Formula	Case	Method	Remark	Core-level In 3d binding-energy shift (relative to its element's mean in the defect-free film) [eV]
a-InGaZnO₄ at a low density of 4.75 g/cm³	In atom (with a share of the trapped electrons; neighbours O at 2.14, 2.16, 2.45 and 2.48 Å; nearest metal In at 2.97 Å; 2.95 Å from the defect) at interstitial H (charge -1; as a hydroxyl; nearest metals Zn at 2.5 Å, In at 2.8 Å, Ga at 2.9 Å, In at 2.9 Å and Ga at 3.5 Å)	LAK ΔSCF on r2SCAN geometries	not checked against measurements; a learned potential made the glass; it may ionize in a larger cell; metals trap two of the electrons, and in HSE06 such forms are almost never as stable as charge +1; includes a lasting rearrangement of the glass; without the cell's charged background, about 0.2 eV higher per unit of positive charge	-0.63